With TASK, we obtain for ordered GaP0.6As0.4(010) surface in Imm2 (9.8 Å thick) an ionization energy of 5.45 eV.
Calculations on CaSe3Sn2(010) surface in C2/m (12.7 Å thick) with r²SCAN yield an ionization energy of 5.05 eV.
Calculations on AlGa3P3Sb(11-20) surface in R3m (9.9 Å thick) with r2SCAN+D4 yield an ionization energy of 5.08 eV.
Calculations on a (010)-cut slab of AcLaS4 (around 8 Å in thickness, indices relative to the ordered structure's axes, outermost Ac exchanged for Sc) with SOGGA yield an ionization energy of 4.64 eV.
With PBEsol, we obtain for a (001)-cut slab of AgBS2 (roughly 9 angstroms thick, using the ordered phase's crystallographic axes) an ionization energy of 5.95 eV.
With HSE06, we obtain for CaCuScSe3(001) surface in P21/m (16.9 Å thick) an ionization energy of 5.50 eV.
With r²SCAN, we obtain for ordered Sn0.8Ge0.2Te(100) surface in I4 (14.7 Å thick) an ionization energy of 4.49 eV.
With r²SCAN, we obtain for the (010) surface of InGaAl3Sb5 in Cm (4.4 Å film) an ionization energy of 5.26 eV.
With WC, we obtain for the (110) surface of GeSi2 in I41/amd (5.5 Å film, hydrogen-capped) (remark: doubtful: the cells may differ in a second way, such as a distortion that only some of them made, so their differences needn't come from the stated change) an ionization energy of 5.26 eV.
With HSE12s, we obtain for Br3CaCs(100) surface in Cmcm (8.6 Å thick) an ionization energy of 6.70 eV.
With r²SCAN, we obtain for the (001) surface of NaHF2 in Pnnm (10.3 Å film) an ionization energy of 8.58 eV.
With PBEsol+D3(BJ), we obtain for the (110) surface of K2LiInAs2 in Cmce (4.9 Å film) an ionization energy of 2.92 eV.